Calculated properties

| Formula | System | Functional | Remark | Core-level Br 3d5/2 binding-energy shift (relative to Br bonded to Si in gaseous SiBr4) [eV] | Initial-state part of the Br 3d5/2 shift (relative to Br bonded to Si in gaseous SiBr4) [eV] | Final-state (screening) part of the Br 3d5/2 shift (relative to Br bonded to Si in gaseous SiBr4) [eV] |
|---|---|---|---|---|---|---|
| pristine (1̄11) facet of m-ZrO₂ | Br atom (in Br3Si; bonded to Si, and to Zr of the surface) of reacted SiBr4 (split into Br3Si (on O and Zr) and Br (on Zr)), surface coverage 0.75 nm⁻² | r2SCAN ΔSCF on r2SCAN+rVV10 geometries | not checked against measurements; other products may be lower | -0.76 | 0.35 | -1.11 |